Computed values

r²SCAN+D3(BJ) gives a neutral missing vanadium atom (Va_{V}) in tetragonal Mo₅VGe₂ (space group P-4m2, no. 115) (32 atoms per supercell, pure elements as reference) (remark: doubtful) an energy of formation of 2.86 eV.
N12 predicts that a neutral Ta-on-Cu antisite (Ta_{Cu}) (next to 3 Cu, 8 Ni and 1 Ta) in monoclinic Cu₅Ni₆Ta (space group P2/m, no. 10) (24 atoms per supercell, pure elements as reference) (remark: doubtful: it includes the strain energy of another functional's geometry) has an energy of formation of -0.40 eV.
vdW-DF3-opt2 gives a neutral missing Ba atom (v_{Ba}) (next to 8 Ba, 5 Ga and 2 Ge) in orthorhombic Ga₃Ba₄Ge (space group Pmm2, no. 25) (32 atoms per supercell, pure elements as reference) (remark: doubtful: it includes the strain energy of another functional's geometry) an energy of formation of 2.01 eV.
hybrid DFT (HSE06) gives a neutral Si vacancy in Cu2SiTe4 (space group I-42m) (35-atom cell, from the pure elements) (remark: doubtful: it includes the strain energy of another functional's geometry) an energy of formation of 1.34 eV.
DFT (LDA) gives a neutral Y interstitial (Yᵢ) in tetragonal ScYSe₂ (space group P4/mmm, no. 123) (32 atoms per supercell, pure elements as reference) (remark: doubtful: it includes the strain energy of another functional's geometry) an energy of formation of 1.78 eV.
DFT (r2SCAN) gives a neutral missing Mn atom (v_{Mn}) in cubic TiMnF₆ (space group Fm-3m, no. 225) (32 atoms per supercell, pure elements as reference) an energy of formation of 7.15 eV.
hybrid DFT (HSE06) predicts that a neutral missing Al atom (v_{Al}) (site 3 of 3) in tetragonal Al₃GaCu₂ (space group P-4m2, no. 115) (48 atoms per supercell, pure elements as reference) (remark: doubtful: it includes the strain energy of another functional's geometry) has an energy of formation of 1.95 eV.
DFT-PBEsol gives a neutral Ga-on-Mg antisite (Ga_{Mg}) in cubic GaPd₂Mg (space group Fm-3m, no. 225) (32 atoms per supercell, pure elements as reference) an energy of formation of 0.22 eV.
DFT-PBEsol gives a neutral Ni-on-Y antisite (Ni_{Y}) in rhombohedral Ni₃IrY₂ (space group R-3m, no. 166) (24 atoms per supercell, pure elements as reference) an energy of formation of 1.54 eV.
r²SCAN+D3(BJ) gives a neutral O interstitial (Oᵢ) in orthorhombic SnMgO₂ (space group Aem2, no. 39) (32 atoms per supercell, pure elements as reference) an energy of formation of -0.91 eV.
hybrid DFT (HSE06) predicts that a neutral missing Ge atom (v_{Ge}) (site 8 of 8) in monoclinic Sn₃Ge₈Si (space group Cm, no. 8) (36 atoms per supercell, pure elements as reference) (remark: doubtful: it includes the strain energy of another functional's geometry) has an energy of formation of 1.91 eV.
DFT (r2SCAN) predicts that a neutral interstitial N atom (Nᵢ) in hexagonal BiSnPt₂ (space group P-6m2, no. 187) (32 atoms per supercell, pure elements as reference) has an energy of formation of 3.11 eV.
MACE-MPA-0 (machine-learned potential) predicts that a neutral missing Pb atom (v_{Pb}) in cubic PbTe₂ (space group Pa-3, no. 205) (24-atom supercell, Pb-rich conditions) has an energy of formation of 1.21 eV.
MS-B86bl gives a neutral missing S atom (v_{S}) in hexagonal MoSTe (space group P-6m2, no. 187) (54 atoms per supercell, pure elements as reference) (remark: doubtful: it includes the strain energy of another functional's geometry) an energy of formation of 3.34 eV.
DFT (r2SCAN) gives a neutral interstitial H atom (Hᵢ) in hexagonal MnSc₆As₂ (space group P-62m, no. 189) (27 atoms per supercell, pure elements as reference) an energy of formation of -0.68 eV.
hybrid DFT (HSE06) gives a neutral Ni-on-Mg antisite (Ni_{Mg}) in cubic GaNiRuMg (space group F-43m, no. 216) (32 atoms per supercell, pure elements as reference) (remark: doubtful: it includes the strain energy of another functional's geometry) an energy of formation of 0.74 eV.
PET-MAD-S 1.6 (machine-learned potential) gives a neutral missing W atom (v_{W}) in orthorhombic MoW₂NbB₄ (space group Amm2, no. 38) (24 atoms per supercell, pure elements as reference) an energy of formation of 1.96 eV.
DFT-PBEsol predicts that a neutral missing La atom (v_{La}) in tetragonal Pt₃ScLa₂Si₄ (space group P-4m2, no. 115) (30 atoms per supercell, pure elements as reference) has an energy of formation of 4.92 eV.
MACE-MPA-0 (machine-learned potential) gives a neutral vanadium-on-Hf antisite in trigonal VHfS₄ (space group P-3m1, no. 164) (36 atoms per supercell, pure elements as reference) (remark: doubtful: it includes the strain energy of another functional's geometry) an energy of formation of 2.20 eV.
DFT (r2SCAN) gives a neutral Ba vacancy in Ba2IrAgN (space group P4/mmm) (30-atom cell, from the pure elements) an energy of formation of 2.50 eV.
DFT (r2SCAN) gives a neutral missing Mg atom (v_{Mg}) in tetragonal AlGa₉Mg₂ (space group P4/mmm, no. 123) (24 atoms per supercell, pure elements as reference) an energy of formation of 0.48 eV.
PET-OMAD-S (machine-learned potential) predicts that a neutral W-on-Ta antisite in TaNb2WC3 (space group R3m) (28-atom cell, from the pure elements) has an energy of formation of 0.74 eV.
MACE-MPA-0 (machine-learned potential) predicts that a neutral missing O atom (v_{O}) (site 2 of 3) in monoclinic BaO₆Br₂ (space group C2/c, no. 15) (36 atoms per supercell, pure elements as reference) has an energy of formation of 0.94 eV.
DFT-PBEsol predicts that a neutral missing Al atom (v_{Al}) (site 2 of 3) in monoclinic Al₃In₃N₅P (space group Cm, no. 8) (36 atoms per supercell, pure elements as reference) has an energy of formation of 5.05 eV.
DFT-PBEsol gives a neutral Sb vacancy (next to 2 Sc and 4 Y) in Y5Sc3Sb8 (space group R-3m) (32-atom cell, from the pure elements) an energy of formation of 3.02 eV.
DFT-PBEsol gives a neutral missing Rh atom (v_{Rh}) in rhombohedral ZnRh₃Ca₂ (space group R-3m, no. 166) (24 atoms per supercell, pure elements as reference) an energy of formation of 1.38 eV.
PET-MAD-S 1.6 (machine-learned potential) gives a neutral In-on-Rb antisite (In_{Rb}) in tetragonal In₄Rb (space group I4/mmm, no. 139) (25-atom supercell, In-rich conditions) an energy of formation of 0.43 eV.
SevenNet-l3i5 (machine-learned potential) predicts that a neutral missing Sb atom (v_{Sb}) (site 4 of 4) in monoclinic AlGa₅As₂Sb₄ (space group Cm, no. 8) (36 atoms per supercell, pure elements as reference) has an energy of formation of 2.10 eV.
DFT (LDA) predicts that a neutral Ti vacancy in ε-Ti2N (space group P42/mnm) (24-atom cell, Ti-rich) (remark: doubtful: it includes the strain energy of another functional's geometry) has an energy of formation of 4.43 eV.
PET-OMat-S (machine-learned potential) predicts that a neutral Ge-on-Pd antisite (Ge_{Pd}) (site 1 of 3) in tetragonal Pd₄ScCa₂Ge₃ (space group P-4m2, no. 115) (30 atoms per supercell, pure elements as reference) has an energy of formation of 0.98 eV.
DFT-PBEsol predicts that a neutral Ba vacancy (12-fold site) in Ba3Sc2Sb4 (space group C2/m) (36-atom cell, from the pure elements) has an energy of formation of 2.89 eV.
DFT (LDA) predicts that a neutral Ga-on-In antisite in In2Ga3N5 (space group Imm2) (30-atom cell, from the pure elements) (remark: doubtful: it includes the strain energy of another functional's geometry) has an energy of formation of -0.96 eV.